Computed values

When CaFe5As3 (P21/m) is calculated with r²SCAN+SOC, the anisotropy constant K is 0.0042 MJ/m³ and the magnetocrystalline anisotropy (MCA) is 0.0007 meV per magnetic atom. When LaFe4Sn6 (I-42m) is calculated with r²SCAN+SOC, the La orbital magnetic moment (spin quantization axis along c) is -0.007 Bohr magnetons, the Fe orbital magnetic moment (spin quantization axis along c) is 0.069 Bohr magnetons, the local orbital moment on La for spin quantisation along the a axis is -0.003 Bohr magnetons and the local orbital moment on Fe for spin quantisation along the a axis is 0.079 Bohr magnetons.